First-principles data

Compound  Symmetry  Theory  Volume [Å³/atom]
TiGeO₄  Cmmm  DFT (PBE)  10.3
KLaTi2O6  Pmm2  PET-OMAD-S (machine-learned potential)  12.0